First-principles data

r2SCAN+rVV10//rev-vdW-DF2 run on the reaction N2* → 2 N* on Ir(111) (remark: the same calculation in rev-vdW-DF2 missed its lab check) finished: barrier height from the adsorbed reactant to the transition state = 2.57 eV, apparent activation energy relative to the gas-phase reactant = 1.80 eV
RPBE//rev-vdW-DF2 run on elementary step BHOC(CH₃)(CHC(CH₃)(O))(ads) → acac(ads) + BH(ads) on the Ru(101̄1) surface, acac: acetylacetonate (remark: a lower path, on which other bonds change too, may exist; the barrier may be too low, as DFT didn't follow the whole path) finished: barrier height from the adsorbed reactant to the transition state = 1.06 eV
optB88-vdW//rev-vdW-DF2 run on *SiH → *H + *Si on TiSi₂(111) (C54 phase, Si-terminated) (remark: the same calculation in rev-vdW-DF2 missed its lab check) finished: barrier height from the adsorbed reactant to the transition state = 0.38 eV
r2SCAN+rVV10//rev-vdW-DF2 run on reaction Rh(acac)(cod)* → Rh(cyclo[CH2CH2CHCHCH2CHCHCH])(acac)* + H* on Rh(111) precovered with 5.1 H per nm², 1.57 nm² cell, acac: acetylacetonate, cod: 1,5-cyclooctadiene (remark: the same calculation in rev-vdW-DF2 missed its lab check on clean surfaces' barriers; the slab's lower magnetic state isn't used) finished: barrier height from the adsorbed reactant to the transition state = 0.86 eV
RPBE//rev-vdW-DF2 run on reaction Mo(PhMe)2* → Mo(cyclo[C(CH2)CHCHCHCHCH])(PhMe)* + H* on Mo(110) finished: barrier height from the adsorbed reactant to the transition state = 0.47 eV, apparent activation energy relative to the gas-phase reactant = 0.51 eV
optB88-vdW//rev-vdW-DF2 run on surface reaction CH₃C(C)CH_ads → CH₃CC_ads + CH_ads at the Al/Co-terminated (110) surface of CoAl (remark: the same calculation in rev-vdW-DF2 missed its lab check) finished: barrier height from the adsorbed reactant to the transition state = 0.72 eV
rev-vdW-DF2 run on the reaction cyclo[CCHCHCHCHCH]* → CHCHCHCHCCH* on N/Ti-terminated TiN(100) (remark: this method missed its lab check) finished: barrier height from the adsorbed reactant to the transition state = 2.80 eV
RPBE//rev-vdW-DF2 run on reaction NH* → H* + N* on Ni/Si-terminated NiSi(010) (axes b < a < c) finished: barrier height from the adsorbed reactant to the transition state = 1.45 eV
rev-vdW-DF2 run on transformation of surface-bound MoO(NH₃)Cl into surface-bound MoO(HCl)(NH₂) on the Mo/N-terminated (001) facet of β-phase Mo₂N (remark: this method missed its lab check; only an estimate, as no saddle converged) finished: barrier height from the adsorbed reactant to the transition state = 2.68 eV
r2SCAN+rVV10//rev-vdW-DF2 run on reaction Ti(CH3NCH2)(N(CH3)2)* → Ti(N(CH3)2)* + CH3NCH2* on Al-terminated Al3Ti(110) (remark: the same calculation in rev-vdW-DF2 missed its lab check; may include the slab's own magnetism; the program warned about an electronic state) finished: barrier height from the adsorbed reactant to the transition state = 1.77 eV
optB88-vdW//rev-vdW-DF2 run on surface reaction CH₃CN_ads → CH₂CN_ads + H_ads on single-crystal Co(0001) (remark: the same calculation in rev-vdW-DF2 missed its lab check) finished: barrier height from the adsorbed reactant to the transition state = 0.96 eV, apparent activation energy relative to the gas-phase reactant = -0.69 eV
RPBE//rev-vdW-DF2 run on reaction Ti(N(CH3)2)2* → Ti(N(CH3)2)* + N(CH3)2* on Si-terminated TiSi(210) (axes b < c < a) (remark: the saddle has no imaginary mode on a rigid slab; the top lies below the separated reactants or products) finished: barrier height from the adsorbed reactant to the transition state = 0.91 eV
rev-vdW-DF2 run on bond-scission step SiIN(C(CH₃)(NCH(CH₃)₂))(CH(CH₃)₂)(ad) → I(ad) + SiN(C(CH₃)(NCH(CH₃)₂))(CH(CH₃)₂)(ad) on the Si-terminated (111) facet of NiSi₂ (remark: this method missed its lab check) finished: barrier height from the adsorbed reactant to the transition state = 0.31 eV
RPBE//rev-vdW-DF2 run on dissociation step Al(N(CH₃)₂)3I(ad) → Al(N(CH₃)₂)3(ad) + I(ad) on the Al-terminated γ-TiAl(110) slab finished: barrier height from the adsorbed reactant to the transition state = 0.63 eV
optB88-vdW//rev-vdW-DF2 run on reaction Al(CH3CH(CH2)CH3)3I* → Al(CH3CH(CH2)CH3)2I* + CH3CH(CH2)CH3* on Al-terminated θ-CuAl2(001) (remark: the same calculation in rev-vdW-DF2 missed its lab check; only an estimate, as no saddle converged) finished: barrier height from the adsorbed reactant to the transition state = 0.32 eV
rev-vdW-DF2 run on the reaction Al(Me-amd)Cl2* → AlCl2* + Me-amd* on Al/Rh-terminated RhAl(110), Me-amd: N,N'-dimethylacetamidinate (remark: this method missed its lab check; the top lies below the separated reactants or products) finished: barrier height from the adsorbed reactant to the transition state = 0.16 eV, apparent activation energy relative to the gas-phase reactant = -1.66 eV